First-principles data

GGA-PBEsol predicts that Ge<sub>2</sub>HfNi<sub>2</sub>Zr (Pmn2<sub>1</sub>) has a density of states within about 0.4 eV of the Fermi level of 0.439 states/eV per atom and an energy of mixing from HfNiGe and ZrNiGe in the Pnma structure of 0.593 meV/atom.
r²SCAN predicts that Cu<sub>3</sub>MgO<sub>4</sub> (Cmmm) has a volume of 9.7 Å³/atom.
GGA-PBEsol predicts that a (010) slab of GeLi<sub>2</sub>PbS<sub>3</sub>Se (Cm) (18.4 Å film) has a theoretical band gap of 1.91 eV.
vdW-DF-cx predicts that SnGe3STe3 (Pm) (remark: doubtful: it includes the strain energy of another functional's geometry) has a formation energy of -0.18 eV/atom.
MACE-MPA-0 (machine-learned potential) predicts that neutral antisite copper on the aluminum sublattice (next to 6 Al and 4 Cu) in Al<sub>7</sub>Cu<sub>5</sub>Zr (C2) (26-atom cell, from the pure elements) has a formation energy of -0.37 eV.
r2SCAN+SOC predicts that La<sub>5</sub>PtZn<sub>4</sub> (P4/mmm) (remark: doubtful: it includes the strain energy of another functional's geometry) has a formation energy of -0.49 eV/atom.
r²SCAN gives a (100) slab of AsAuO<sub>3</sub> (C2/m) (4.8 Å film) a mean distance to the nearest neighbour of 1.800 Å, a distance between the film's outermost nuclei of 4.029 Å and a shortest distance between two atoms of 1.676 Å.
HSE gives a (100) slab of GaGePt<sub>2</sub>Y (P4/nmm) (4.1 Å film) a theoretical band gap of 0.00 eV.
HSE gives a (10-10) slab of AuCu<sub>2</sub>Y<sub>4</sub>Zn (R-3m) (5.7 Å film) a density of states within about 0.2 eV of the Fermi level of 0.653 states/eV per atom.
r2SCAN+SOC predicts that Y8ZnAl2 (C2/m) (remark: doubtful: it includes the strain energy of another functional's geometry) has a formation energy of -0.23 eV/atom.
HSE predicts that Cs2KRbTe6 (Cm) has a mean electron effective mass of 0.41 m_e.
r²SCAN predicts that Mo<sub>6</sub>TaTi<sub>2</sub> (C2/m) has a volume of 15.9 Å³/atom.
r2SCAN+SOC predicts that a neutral silicon vacancy defect in PSi<sub>2</sub>Te<sub>3</sub>Y<sub>6</sub> (C2/m) (36-atom cell, from the pure elements) (remark: doubtful: it includes the strain energy of another functional's geometry) has a formation energy of 2.56 eV.
r2SCAN+SOC predicts that a neutral magnesium vacancy defect (8-fold site) in Cu<sub>4</sub>Mg<sub>3</sub>Zr (R-3m) (32-atom cell, from the pure elements) (remark: doubtful: it includes the strain energy of another functional's geometry) has a formation energy of 2.05 eV.
GGA-PBEsol predicts that molybdenum at the silicon position (site 1 of 3) in barium silicide (Pnma) (1 in 16) has a mean distance from the doped site to its 3 nearest neighbours of 2.516 Å and a change in volume per atom of -3.604 %.
rev-vdW-DF2 predicts that a (010) slab of Al<sub>2</sub>NiPd<sub>6</sub> (Fmmm) (10.3 Å film) (remark: doubtful: it includes the strain energy of another functional's geometry) has a surface energy of 1.66 J/m2.